Within PBE, a (110) slab of TiAgAl2 (P4/mmm, #123) (6.1-Å-thick slab) is found to have a theoretical electronic band gap of 0.00 eV.

Within HSE06, HfTi3O8 (I-42m, #121) (remark: doubtful: it includes the strain energy of another functional's geometry) is found to have an alloy formation enthalpy from the P42/nmc parent compounds HfO2 and TiO2 of -11.26 meV/atom.